Simulation summary

formula, symmetry, theory, largest atomic moment [μB], magnetisation [T], size of the spin polarisation at Fermi level [%], lead of parallel spins over the best other order [meV per magnetic atom]
ZrCuN₂, P6₃/mmc, DFT (r2SCAN), 0.31, 0.19, 58, 12